compound  space group  case  functional  remark  result
RuHfSr₂O₆  P4/mmm, tetragonal  (100)-plane biaxial strain: -2.4%, cell clamped out of plane  PBE  -  mean distance to the nearest neighbour 2.137 Å; shortest distance from Sr to its first shell of neighbours 2.792 Å; longest distance from Sr to its first shell of neighbours 2.861 Å
Ga2PAs  P3m1  +2.4% biaxial strain in the (0001) plane, other dimensions held  PBEsol  -  mean distance to the nearest neighbour 2.413 Å; shortest distance from Ga to its first shell of neighbours 2.383 Å; longest distance from Ga to its first shell of neighbours 2.475 Å
Ga₂TeSe  P3m1, trigonal  (0001)-plane biaxial strain: +2.4%, cell clamped out of plane  PBE+D3(BJ)  -  mean distance to the nearest neighbour 2.538 Å; shortest distance from Ga to its first shell of neighbours 2.452 Å; longest distance from Ga to its first shell of neighbours 2.669 Å
CaFCl  P4/nmm  on the lattice of SrFCl  PBE  -  mean distance to the nearest neighbour 2.685 Å; mean distance from the Ca site to its 4 nearest neighbours 2.446 Å
AlInN₂  Pmmn, orthorhombic  lattice fixed to that of ScAlN₂  PBEsol  -  mean distance to the nearest neighbour 2.044 Å; mean distance from the In site to its 6 nearest neighbours 2.223 Å
CrWB₈  C2/m, monoclinic  (010)-plane biaxial strain: +2.4%, cell clamped out of plane  PBEsol  -  mean distance to the nearest neighbour 1.876 Å; shortest distance from B to its first shell of neighbours 1.782 Å; longest distance from B to its first shell of neighbours 2.336 Å
ReWS₃Se  -  ultrathin sheet  PBE  -  mean distance to the nearest neighbour 2.422 Å; height between the outermost atoms 3.425 Å; lattice constant a 3.192 Å; lattice constant b 5.562 Å; mean distance from the Re site to its 6 nearest neighbours 2.431 Å
Cd2SSe  P-4m2  +3.6% shear strain between [100] and [001]  PBEsol  -  mean distance to the nearest neighbour 2.551 Å; shortest distance from S to its first shell of neighbours 2.531 Å; longest distance from S to its first shell of neighbours 2.535 Å
CrCuKN₂  P4̄m2, tetragonal  lattice fixed to that of KCuWN₂  PBEsol  -  mean distance to the nearest neighbour 2.189 Å; mean distance from the Cr site to its 4 nearest neighbours 2.012 Å
NiZrSi₂  P4/mmm, tetragonal  lattice fixed to that of TiNiSi₂  PBEsol  -  mean distance to the nearest neighbour 2.575 Å; mean distance from the Zr site to its 12 nearest neighbours 2.607 Å
ReMo₃S₈  Imm2, orthorhombic  (001)-plane biaxial strain: +2%, cell clamped out of plane  PBE+D3(BJ)  -  mean distance to the nearest neighbour 2.395 Å; shortest distance from Re to its first shell of neighbours 2.369 Å; longest distance from Re to its first shell of neighbours 2.409 Å
InBa₂SbSe₅  Cmc2₁, orthorhombic  (001)-plane biaxial strain: +3%, cell clamped out of plane  LDA  -  mean distance to the nearest neighbour 2.789 Å; shortest distance from Ba to its first shell of neighbours 3.272 Å; longest distance from Ba to its first shell of neighbours 3.612 Å
ZrNbHf2Si4  Pmmm  on the lattice of ZrNbMo2Si4  PBEsol  -  mean distance to the nearest neighbour 2.570 Å; mean distance from the Hf site to its first shell of neighbours 2.769 Å
PtCoFe₂  Cmmm, orthorhombic  lattice fixed to that of Fe₂CoNi  PBEsol  -  mean distance to the nearest neighbour 2.475 Å; mean distance from the Pt site to its 12 nearest neighbours 2.482 Å
Ni₃Ru₂Ta₂Si₈  R3m, rhombohedral  (0001)-plane biaxial strain: +1.5%, cell clamped out of plane  PBEsol  -  mean distance to the nearest neighbour 2.416 Å; shortest distance from Si to its first shell of neighbours 2.359 Å; longest distance from Si to its first shell of neighbours 2.984 Å
Rb₆Cl₅Br  Cmmm, orthorhombic  lattice fixed to that of Cs₆Cl₅Br  PBEsol  -  mean distance to the nearest neighbour 3.521 Å; mean distance from the Rb site to its first shell of neighbours 3.734 Å
Cd₂Mg₂Se₃Te  P3m1, trigonal  (0001)-plane biaxial strain: +3.6%, cell clamped out of plane  PBE  -  mean distance to the nearest neighbour 2.695 Å; shortest distance from Te to its first shell of neighbours 2.824 Å; longest distance from Te to its first shell of neighbours 2.910 Å
Ga2AlN2P  P3m1  +1.5% biaxial strain in the (0001) plane, other dimensions held  PBE  -  mean distance to the nearest neighbour 2.035 Å; shortest distance from Al to its first shell of neighbours 1.907 Å; longest distance from Al to its first shell of neighbours 2.048 Å
rutile hafnium dioxide  -  lattice fixed to that of NbO₂  PBE  -  mean distance to the nearest neighbour 2.032 Å; mean distance from the Hf site to its 6 nearest neighbours 2.052 Å
In₆PAs₅  Cm, monoclinic  (100)-plane biaxial strain: -4.5%, cell clamped out of plane  r²SCAN  -  mean distance to the nearest neighbour 2.539 Å; shortest distance from As to its first shell of neighbours 2.555 Å; longest distance from As to its first shell of neighbours 2.570 Å
hexagonal SnTi₃  -  +1.5% [112̄0]/[0001] shear strain  PBEsol  -  mean distance to the nearest neighbour 2.856 Å; shortest distance from Ti to its first shell of neighbours 2.840 Å; longest distance from Ti to its first shell of neighbours 2.967 Å
BaPbHf2O6  Amm2  -  PBE  doubtful  mean distance to the nearest neighbour 2.189 Å; lattice constant a 8.387 Å; lattice constant b 5.921 Å; lattice constant c 5.982 Å; mean distance from the Hf site to its 6 nearest neighbours 2.105 Å
δ′-Al₃Li  -  +1.5% [111] uniaxial strain, lateral dimensions fixed  PBEsol  -  mean distance to the nearest neighbour 2.835 Å; shortest distance from Li to its first shell of neighbours 2.835 Å; longest distance from Li to its first shell of neighbours 2.863 Å
Al₂B₃N₄P  Imm2, orthorhombic  +1.12% [001]/[100] shear strain  PBE  -  mean distance to the nearest neighbour 1.754 Å; shortest distance from B to its first shell of neighbours 1.670 Å; longest distance from B to its first shell of neighbours 1.900 Å
AgPd  P6̄m2, hexagonal  lattice fixed to that of AuAg  LDA  -  mean distance to the nearest neighbour 2.850 Å; mean distance from the Pd site to its 12 nearest neighbours 2.856 Å
MnCrBa₂O₆  P3̄m1, trigonal  (0001)-plane biaxial strain: +2%, cell clamped out of plane  PBE  -  mean distance to the nearest neighbour 2.135 Å; shortest distance from Ba to its first shell of neighbours 2.962 Å; longest distance from Ba to its first shell of neighbours 3.075 Å
TaTiGe₂Si₂  F222, orthorhombic  (001)-plane biaxial strain: +1.6%, cell clamped out of plane  LDA  -  mean distance to the nearest neighbour 2.578 Å; shortest distance from Ta to its first shell of neighbours 2.610 Å; longest distance from Ta to its first shell of neighbours 2.855 Å
Hf3Si3N8  C2  on the lattice of Si3Ge3N8  PBEsol  -  mean distance to the nearest neighbour 1.792 Å; mean distance from the Hf site to its 4 nearest neighbours 2.037 Å
2H-zinc(II) sulfide  -  +2.4% [112̄0] uniaxial strain, lateral dimensions fixed  PBEsol  -  mean distance to the nearest neighbour 2.335 Å; shortest distance from S to its first shell of neighbours 2.335 Å; longest distance from S to its first shell of neighbours 2.343 Å
manganese diboride (MnB₂)  P6/mmm, hexagonal  (0001)-plane biaxial strain: +1.6%, cell clamped out of plane  PBEsol  -  mean distance to the nearest neighbour 1.925 Å; shortest distance from Mn to its first shell of neighbours 2.269 Å; longest distance from Mn to its first shell of neighbours 2.269 Å
RbAsTe2  P4/mbm  on the lattice of KAsTe2  r²SCAN  -  mean distance to the nearest neighbour 2.977 Å; mean distance from the Rb site to its 14 nearest neighbours 3.833 Å
PdNiB2  Pmn21  on the lattice of FeNiB2  PBEsol  -  mean distance to the nearest neighbour 1.920 Å; mean distance from the Pd site to its 7 nearest neighbours 2.196 Å